Crystal; Space group; Case; Theory; Remark; Result
TaAs; I41md; free-standing 1.17 nm thick (001) film, 8 atomic layers, unlike faces with the top one Ta-terminated, 300 K, current along the more conductive in-plane <100> axis; r²SCAN; "not checked against measurements; a lower magnetic state may have been missed; magnetic here, unlike the bulk, perhaps spuriously"; "ballistic conductance per unit width 4.04 G₀/nm; area-specific ballistic conductance G_bal/A 0.267 ×10¹⁵ S/m²; ballistic G/A as a fraction of the bulk value 6.55; conductivity relative to bulk at the same constant relaxation time 4.69; majority-spin fraction of the ballistic conductance 54 %"
tetragonal (P42/nmc) Hf0.5Zr0.5O2 with La on 12.5% of the cation sites and F on 6.25% of the anion sites; -; stress-free, one quasi-random Hf14Zr14La4O60F4 cell; HSE06 on r2SCAN+rVV10 geometries; "the same calculation in r2SCAN+rVV10 missed its lab check; the tetragonal cell is distorted, and is tetragonal only on average"; energy relative to the polar orthorhombic Pca2_1 phase 13.5 meV per formula unit